DFT results

| compound | case | theory | remark | initial-state O 1s core-level binding energy shift relative to the O average in the defect-free film [eV] | initial-state ΔBE(O 1s) vs. the same atom without the defect [eV] |
|---|---|---|---|---|---|
| a-InGaZnO4 obtained at a quenching rate of 270 K ps⁻¹ | O atom (bonded to 2 In and 2 Zn; 3.61 Å from the defect) at an O vacancy holding one H (charge +1; as H on metal; the missing O was bonded to 1 In and 2 Zn; nearest metals Zn at 1.8 Å, In at 2.2 Å, Zn at 2.3 Å, In at 2.8 Å and Ga at 3.1 Å) | DFT (r2SCAN) | not checked against measurements; a learned potential made the glass; includes a lasting rearrangement of the glass; without the cell's charged background, about 0.2 eV higher per unit of positive charge; with the core hole its sign may differ | 0.12 | 0.40 |